Task: estimate the r²SCAN result for CaCTeO5 in Pbca, no. 61 (300 K).
Answer: phonon frequency below which 50% of the heat is carried for a grain size of 100 nm 50 1/cm and phonon frequency below which 90% of the heat is carried for a grain size of 100 nm 181 1/cm

Task: estimate the r2SCAN+rVV10 result for ZnMnTe2 in P-4m2, no. 115 (300 K).
Answer: phonon frequency below which 50% of the heat is carried for a grain size of 100 nm 44 1/cm and phonon frequency below which 90% of the heat is carried for a grain size of 100 nm 92 1/cm

Q: What does r2SCAN+U give for NiFeO(PO4) in Pnma (at 300 K)?
A: The phonon frequency below which 50% of the heat is carried for a grain size of 100 nm is 84 1/cm and the phonon frequency below which 90% of the heat is carried for a grain size of 100 nm is 233 1/cm.

Q: What does r2SCAN+U give for GaMoO3 in C2/c, no. 15 (600 K)?
A: The phonon frequency below which 50% of the heat is carried for a grain size of 100 nm is 73 1/cm and the phonon frequency below which 90% of the heat is carried for a grain size of 100 nm is 217 1/cm.